Relaxed structures from a DFT study of SiH4 adsorbed on Si-terminated Mo3Si(110) precovered with 8.9 Si per nm²

They can include metastable forms and reference structures, such as a clean host or a free molecule. Learned potentials proposed many of the starting structures, and made any amorphous part.

A slab (H4Mo48Si37), relaxed in rev-vdW-DF2 with the first 32 atoms held:
89
Lattice="11.9807 0 0 -3.9936 11.2955 0 0 0 25" pbc="T T F"
Si 5.99 0 6
Si 9.984 1.412 6
Si 1.997 2.824 6
Si 5.99 4.236 6
Si -1.997 5.648 6
Si 1.997 7.06 6
Si 5.99 8.472 6
Si -1.997 9.884 6
Mo 0.499 0.706 6.865
Mo 3.494 0.706 6.865
Mo -0.499 3.53 6.865
Mo 8.486 3.53 6.865
Mo 4.493 6.354 6.865
Mo 7.488 6.354 6.865
Mo 0.499 9.178 6.865
Mo 3.494 9.178 6.865
Mo 7.987 0.706 7.729
Mo 5.99 2.118 7.729
Mo 3.994 3.53 7.729
Mo 1.997 4.942 7.729
Mo 0 6.354 7.729
Mo -1.997 7.766 7.729
Mo 7.987 9.178 7.729
Mo 5.99 10.589 7.729
Mo 1.498 2.118 8.594
Mo 10.483 2.118 8.594
Mo 6.489 4.942 8.594
Mo 9.485 4.942 8.594
Mo 2.496 7.766 8.594
Mo 5.491 7.766 8.594
Mo -1.498 10.589 8.594
Mo 1.498 10.589 8.594
Si 0.005 -0.001 9.441
Si 3.998 1.404 9.44
Si 3.989 5.656 9.44
Si 7.982 7.061 9.441
Si 0.002 8.48 9.43
Si 3.992 9.876 9.43
Si 7.997 2.826 9.456
Si -0.01 4.233 9.456
Mo 9.458 0.661 10.315
Mo 6.531 0.752 10.314
Mo 5.468 3.477 10.291
Mo 2.519 3.583 10.291
Mo 1.456 6.308 10.314
Mo -1.471 6.399 10.315
Mo -2.536 9.136 10.317
Mo 6.529 9.219 10.316
Mo 2.016 0.735 11.128
Mo 0 2.11 11.143
Mo 7.987 4.95 11.144
Mo 5.971 6.325 11.128
Mo 3.995 7.754 11.145
Mo -0.001 10.601 11.145
Mo 9.984 3.53 11.174
Mo 1.997 9.178 11.163
Mo 4.476 2.047 12.073
Mo 7.62 2.181 12.132
Mo 0.367 4.879 12.132
Mo 3.511 5.012 12.072
Mo 8.424 7.642 12.118
Mo -0.424 7.906 12.072
Mo 4.417 10.45 12.072
Mo 7.55 10.713 12.118
Si 2.084 2.949 12.74
Si 5.903 4.111 12.741
Si 6.07 0.126 12.771
Si 9.959 1.336 12.784
Si -1.972 5.724 12.785
Si 1.917 6.934 12.771
Si 6.079 8.556 12.77
Si -2.085 9.8 12.77
Si 3.326 0.434 13.646
Si 0.876 0.944 13.638
Si 7.111 6.116 13.639
Si 4.661 6.626 13.646
Si -0.482 3.067 13.681
Si 8.469 3.992 13.681
Si 3.248 8.816 13.652
Si 0.745 9.539 13.652
Si 8.029 0.696 14.292
Si -0.042 6.363 14.292
Si -2.053 7.786 14.279
Si 6.047 10.569 14.279
H -3.302 10.226 16.223
H 7.337 8.183 16.265
Si 8.019 9.215 17.101
H -2.929 8.557 17.953
H 7.009 9.895 17.963

A slab (H4Mo48Si37), relaxed in rev-vdW-DF2 with the first 32 atoms held:
89
Lattice="11.9807 0 0 -3.9936 11.2955 0 0 0 25" pbc="T T F"
Si 5.99 0 6
Si 9.984 1.412 6
Si 1.997 2.824 6
Si 5.99 4.236 6
Si -1.997 5.648 6
Si 1.997 7.06 6
Si 5.99 8.472 6
Si -1.997 9.884 6
Mo 0.499 0.706 6.865
Mo 3.494 0.706 6.865
Mo -0.499 3.53 6.865
Mo 8.486 3.53 6.865
Mo 4.493 6.354 6.865
Mo 7.488 6.354 6.865
Mo 0.499 9.178 6.865
Mo 3.494 9.178 6.865
Mo 7.987 0.706 7.729
Mo 5.99 2.118 7.729
Mo 3.994 3.53 7.729
Mo 1.997 4.942 7.729
Mo 0 6.354 7.729
Mo -1.997 7.766 7.729
Mo 7.987 9.178 7.729
Mo 5.99 10.589 7.729
Mo 1.498 2.118 8.594
Mo 10.483 2.118 8.594
Mo 6.489 4.942 8.594
Mo 9.485 4.942 8.594
Mo 2.496 7.766 8.594
Mo 5.491 7.766 8.594
Mo -1.498 10.589 8.594
Mo 1.498 10.589 8.594
Si 0.005 0 9.44
Si 3.998 1.403 9.439
Si 3.988 5.656 9.439
Si 7.982 7.06 9.44
Si 0.002 8.479 9.431
Si 3.992 9.876 9.431
Si 7.997 2.825 9.456
Si -0.01 4.234 9.457
Mo 9.458 0.661 10.317
Mo 6.533 0.751 10.316
Mo 5.468 3.476 10.289
Mo 2.519 3.584 10.291
Mo 1.455 6.309 10.316
Mo -1.471 6.398 10.317
Mo -2.536 9.136 10.315
Mo 6.529 9.219 10.316
Mo 2.016 0.734 11.126
Mo 0.001 2.111 11.144
Mo 7.987 4.948 11.141
Mo 5.97 6.325 11.126
Mo 3.994 7.753 11.146
Mo -0.002 10.601 11.143
Mo 9.984 3.53 11.178
Mo 1.997 9.178 11.164
Mo 4.478 2.046 12.069
Mo 7.623 2.177 12.136
Mo 0.366 4.883 12.138
Mo 3.51 5.013 12.071
Mo 8.421 7.642 12.11
Mo -0.429 7.909 12.076
Mo 4.422 10.446 12.076
Mo 7.553 10.713 12.112
Si 2.087 2.95 12.741
Si 5.903 4.108 12.736
Si 6.072 0.126 12.774
Si 9.964 1.33 12.788
Si -1.977 5.729 12.788
Si 1.915 6.935 12.773
Si 6.08 8.555 12.772
Si -2.089 9.798 12.77
Si 3.324 0.437 13.638
Si 0.877 0.948 13.634
Si 7.113 6.111 13.632
Si 4.666 6.617 13.646
Si -0.481 3.068 13.682
Si 8.467 3.992 13.683
Si 3.246 8.814 13.652
Si 0.746 9.544 13.652
Si 8.049 0.686 14.293
Si -0.061 6.378 14.294
Si -2.084 7.801 14.291
Si 6.076 10.554 14.291
H 5.93 3.714 15.92
H 5.117 1.429 16.11
H 3.537 3.287 16.055
Si 4.881 2.842 16.527
H 4.95 2.942 18.012

A slab (H4Mo48Si37), relaxed in rev-vdW-DF2 with the first 32 atoms held:
89
Lattice="11.9807 0 0 -3.9936 11.2955 0 0 0 25" pbc="T T F"
Si 5.99 0 6
Si 9.984 1.412 6
Si 1.997 2.824 6
Si 5.99 4.236 6
Si -1.997 5.648 6
Si 1.997 7.06 6
Si 5.99 8.472 6
Si -1.997 9.884 6
Mo 0.499 0.706 6.865
Mo 3.494 0.706 6.865
Mo -0.499 3.53 6.865
Mo 8.486 3.53 6.865
Mo 4.493 6.354 6.865
Mo 7.488 6.354 6.865
Mo 0.499 9.178 6.865
Mo 3.494 9.178 6.865
Mo 7.987 0.706 7.729
Mo 5.99 2.118 7.729
Mo 3.994 3.53 7.729
Mo 1.997 4.942 7.729
Mo 0 6.354 7.729
Mo -1.997 7.766 7.729
Mo 7.987 9.178 7.729
Mo 5.99 10.589 7.729
Mo 1.498 2.118 8.594
Mo 10.483 2.118 8.594
Mo 6.489 4.942 8.594
Mo 9.485 4.942 8.594
Mo 2.496 7.766 8.594
Mo 5.491 7.766 8.594
Mo -1.498 10.589 8.594
Mo 1.498 10.589 8.594
Si 0.005 -0.001 9.441
Si 3.999 1.404 9.439
Si 3.989 5.656 9.439
Si 7.982 7.06 9.441
Si 0.002 8.48 9.43
Si 3.991 9.876 9.43
Si 7.997 2.826 9.457
Si -0.01 4.234 9.456
Mo 9.459 0.661 10.316
Mo 6.532 0.751 10.315
Mo 5.468 3.476 10.291
Mo 2.519 3.584 10.29
Mo 1.455 6.309 10.315
Mo -1.471 6.399 10.316
Mo -2.535 9.137 10.317
Mo 6.529 9.219 10.315
Mo 2.017 0.736 11.126
Mo 0.001 2.112 11.14
Mo 7.986 4.948 11.143
Mo 5.97 6.324 11.128
Mo 3.994 7.754 11.145
Mo -0.001 10.602 11.145
Mo 9.984 3.53 11.177
Mo 1.996 9.178 11.163
Mo 4.478 2.047 12.072
Mo 7.623 2.176 12.135
Mo 0.366 4.883 12.135
Mo 3.51 5.012 12.072
Mo 8.421 7.642 12.111
Mo -0.428 7.908 12.074
Mo 4.421 10.445 12.072
Mo 7.552 10.712 12.116
Si 2.084 2.95 12.74
Si 5.903 4.109 12.741
Si 6.073 0.124 12.772
Si 9.963 1.329 12.788
Si -1.975 5.729 12.786
Si 1.915 6.935 12.771
Si 6.08 8.552 12.769
Si -2.087 9.8 12.774
Si 3.321 0.438 13.645
Si 0.872 0.952 13.627
Si 7.114 6.108 13.633
Si 4.663 6.621 13.645
Si 3.245 8.815 13.65
Si -0.487 3.07 13.679
Si 8.474 3.988 13.68
Si 0.747 9.539 13.651
Si 8.043 0.684 14.294
Si -0.058 6.375 14.293
Si -2.08 7.795 14.288
Si 6.059 10.544 14.283
H -2.979 10.29 16.223
H -0.319 0.972 16.712
Si -3.676 11.052 17.301
H 7.264 10.192 17.928
H 1.316 0.174 18.328

A slab (H4Mo48Si37), relaxed in rev-vdW-DF2 with the first 32 atoms held:
89
Lattice="11.9807 0 0 -3.9936 11.2955 0 0 0 25" pbc="T T F"
Si 5.99 0 6
Si 9.984 1.412 6
Si 1.997 2.824 6
Si 5.99 4.236 6
Si -1.997 5.648 6
Si 1.997 7.06 6
Si 5.99 8.472 6
Si -1.997 9.884 6
Mo 0.499 0.706 6.865
Mo 3.494 0.706 6.865
Mo -0.499 3.53 6.865
Mo 8.486 3.53 6.865
Mo 4.493 6.354 6.865
Mo 7.488 6.354 6.865
Mo 0.499 9.178 6.865
Mo 3.494 9.178 6.865
Mo 7.987 0.706 7.729
Mo 5.99 2.118 7.729
Mo 3.994 3.53 7.729
Mo 1.997 4.942 7.729
Mo 0 6.354 7.729
Mo -1.997 7.766 7.729
Mo 7.987 9.178 7.729
Mo 5.99 10.589 7.729
Mo 1.498 2.118 8.594
Mo 10.483 2.118 8.594
Mo 6.489 4.942 8.594
Mo 9.485 4.942 8.594
Mo 2.496 7.766 8.594
Mo 5.491 7.766 8.594
Mo -1.498 10.589 8.594
Mo 1.498 10.589 8.594
Si 0.005 -0.001 9.439
Si 3.999 1.404 9.439
Si 3.989 5.656 9.439
Si 7.982 7.06 9.44
Si 0.002 8.48 9.431
Si 3.992 9.876 9.431
Si 7.997 2.826 9.457
Si -0.01 4.234 9.457
Mo 9.458 0.661 10.317
Mo 6.532 0.751 10.316
Mo 5.468 3.476 10.29
Mo 2.52 3.584 10.289
Mo 1.455 6.309 10.316
Mo -1.471 6.398 10.317
Mo -2.535 9.136 10.316
Mo 6.529 9.219 10.315
Mo 2.017 0.735 11.125
Mo 0.001 2.111 11.141
Mo 7.987 4.948 11.144
Mo 5.971 6.326 11.126
Mo 3.995 7.754 11.143
Mo 0 10.602 11.146
Mo 9.984 3.53 11.178
Mo 1.997 9.177 11.164
Mo 4.478 2.047 12.07
Mo 7.622 2.177 12.138
Mo 0.365 4.882 12.137
Mo 3.51 5.013 12.069
Mo 8.421 7.642 12.112
Mo -0.428 7.909 12.076
Mo 4.422 10.446 12.076
Mo 7.554 10.713 12.11
Si 2.084 2.951 12.736
Si 5.901 4.11 12.74
Si 6.072 0.124 12.773
Si 9.964 1.331 12.788
Si -1.977 5.729 12.788
Si 1.915 6.934 12.774
Si 6.083 8.557 12.77
Si -2.086 9.8 12.771
Si 3.321 0.442 13.646
Si 0.875 0.947 13.632
Si 7.11 6.112 13.634
Si 4.664 6.623 13.638
Si -0.478 3.067 13.683
Si 8.468 3.991 13.682
Si 3.247 8.812 13.651
Si 0.748 9.54 13.652
Si 8.048 0.682 14.294
Si -0.06 6.374 14.293
Si -2.081 7.801 14.291
Si 6.078 10.555 14.291
H 2.248 3.126 15.944
H 4.586 3.801 16.028
H 2.821 5.487 16.065
Si 3.21 4.117 16.512
H 3.173 4.048 18.001

A slab (H4Mo48Si37), relaxed in rev-vdW-DF2 with the first 32 atoms held:
89
Lattice="11.9807 0 0 -3.9936 11.2955 0 0 0 25" pbc="T T F"
Si 5.99 0 6
Si 9.984 1.412 6
Si 1.997 2.824 6
Si 5.99 4.236 6
Si -1.997 5.648 6
Si 1.997 7.06 6
Si 5.99 8.472 6
Si -1.997 9.884 6
Mo 0.499 0.706 6.865
Mo 3.494 0.706 6.865
Mo -0.499 3.53 6.865
Mo 8.486 3.53 6.865
Mo 4.493 6.354 6.865
Mo 7.488 6.354 6.865
Mo 0.499 9.178 6.865
Mo 3.494 9.178 6.865
Mo 7.987 0.706 7.729
Mo 5.99 2.118 7.729
Mo 3.994 3.53 7.729
Mo 1.997 4.942 7.729
Mo 0 6.354 7.729
Mo -1.997 7.766 7.729
Mo 7.987 9.178 7.729
Mo 5.99 10.589 7.729
Mo 1.498 2.118 8.594
Mo 10.483 2.118 8.594
Mo 6.489 4.942 8.594
Mo 9.485 4.942 8.594
Mo 2.496 7.766 8.594
Mo 5.491 7.766 8.594
Mo -1.498 10.589 8.594
Mo 1.498 10.589 8.594
Si 0.005 0 9.441
Si 3.998 1.405 9.44
Si 3.989 5.656 9.44
Si 7.981 7.06 9.441
Si 0.001 8.479 9.431
Si 3.993 9.876 9.431
Si 7.997 2.826 9.457
Si -0.01 4.234 9.457
Mo 9.458 0.661 10.316
Mo 6.532 0.751 10.315
Mo 5.468 3.476 10.291
Mo 2.519 3.584 10.291
Mo 1.455 6.309 10.315
Mo -1.471 6.398 10.315
Mo -2.535 9.137 10.316
Mo 6.528 9.219 10.316
Mo 2.017 0.735 11.129
Mo 0.001 2.112 11.144
Mo 7.986 4.948 11.144
Mo 5.97 6.325 11.129
Mo 3.994 7.753 11.145
Mo 0 10.602 11.142
Mo 9.984 3.53 11.178
Mo 1.997 9.178 11.156
Mo 4.478 2.047 12.073
Mo 7.624 2.177 12.135
Mo 0.365 4.884 12.137
Mo 3.509 5.013 12.073
Mo 8.421 7.644 12.111
Mo -0.43 7.908 12.075
Mo 4.422 10.446 12.077
Mo 7.554 10.712 12.112
Si 2.084 2.951 12.741
Si 5.903 4.109 12.741
Si 6.074 0.125 12.773
Si 9.965 1.329 12.787
Si -1.977 5.732 12.787
Si 1.913 6.936 12.773
Si 6.081 8.555 12.773
Si -2.087 9.8 12.773
Si 3.325 0.436 13.643
Si 0.872 0.952 13.633
Si 7.116 6.108 13.633
Si 4.663 6.623 13.645
Si 3.242 8.815 13.645
Si 0.748 9.539 13.632
Si -0.49 3.073 13.68
Si 8.478 3.988 13.68
Si 8.051 0.69 14.293
Si -0.063 6.376 14.295
Si -2.083 7.803 14.293
Si 6.075 10.554 14.294
H 0.946 11.244 16.734
H 0.528 8.845 16.819
H 2.813 9.683 16.807
Si 1.424 9.944 17.287
H 1.412 9.998 18.777
